* amorphous Ga-Zn oxide (Ga:Zn = 2:1), O atom (bonded to 3 Ga; 3.60 Å from the defect) at interstitial H (charge +1; as a hydroxyl; nearest metals Ga at 2.4 Å, Ga at 2.4 Å, Ga at 2.6 Å, Ga at 2.9 Å and Ga at 2.9 Å): HSE06 on r²SCAN geometries (remark: such values missed their lab check; a learned potential made the glass; includes a lasting rearrangement of the glass) ¹⁷O NMR quadrupolar coupling parameter C_Q 4.00 MHz
* loss of H⁺ from [Pd(CH3N5)(OH)(H2O)2]⁺ to give [Pd(CH2N5)(OH)(H2O)2] in water, ligand, in any protonation state: 5-aminotetrazolate: ωB97M-V/SMD//B3LYP-D4 with no outer waters and a literature proton hydration energy (remark: this method missed its lab check; the method's mean absolute error on like measurements is 4.1 log units) acid dissociation exponent at 25 °C 1.9, ΔrG° at 25 °C 10.8 kJ mol⁻¹
* diffusion of the interstitial C along the coincidence interface of tetragonal MoSi2(110) with two sheets of graphene, matched at 4:13 surface cells, rotated by 13.9°, graphene strained by 2.1% and 1.8%: rev-vdW-DF2 (remark: the same calculation in r2SCAN missed its lab check; an idealized interface) energy change on moving the defect from bulk MoSi2 to the boundary (negative if energetically favourable) -3.50 eV
* grain boundary diffusion of H along the Σ5 (310)[001] symmetric tilt grain boundary in fcc Cu: PBEsol (remark: the same calculation in r2SCAN missed its lab check) energy of substitutional H relative to the lowest-energy H configuration there 0.62 eV, interstitial hydrogen energy relative to the most stable hydrogen state there 0.00 eV
* FeI(CO)2 + I⁺ + 2e⁻ channel in the electron ionization of gas-phase FeI2(CO)2: CCSD(T)//ωB97X-D3(BJ) (remark: not checked against measurements; includes a large, rough spin-orbit shift; a ground state's spin is unsure) reaction threshold energy from thermochemistry at 0 K 12.39 eV
* gaseous SbH2(vinyl), name: dihydrido(vinyl)antimony: G0W0@ωB97X-D3(BJ)//ωB97X-D3(BJ) (remark: not checked against measurements) electron binding energy of occupied level 8, numbered downward from the highest with degenerate levels taken together 19.4 eV, electron binding energy of occupied level 9, numbered downward from the highest with degenerate levels taken together 24.4 eV
* hydroxylated m-HfO2(001) (7.6 μ-OH per nm²), band of the bend of OH bonded to two Hf (mixed with the antisymmetric Hf-O stretch of OH bonded to two Hf; symmetric Hf-O stretch of OH bonded to two Hf; the 4th highest in wavenumber of 5 such; one mode per cell) at the reacting site before the step O-H* + HfCl4 → O-HfCl3* + HCl, 1.1 nm² cell: PBEsol (remark: such values missed their lab check in r2SCAN+rVV10; less sure, as it couples to atoms that were held) harmonic frequency ω 469 cm-1
* Y-Mo co-doped Pbcn HfO2 (12.5 cat.% Y, 6.25 cat.% Mo), stress-free, one quasi-random Hf26Y4Mo2O64 cell: r²SCAN (remark: not checked against measurements) shortest pseudocubic lattice parameter 4.948 Å, pseudocubic lattice parameter bpc, with apc ≤ bpc ≤ cpc 5.237 Å, longest edge of the pseudocubic cell 5.766 Å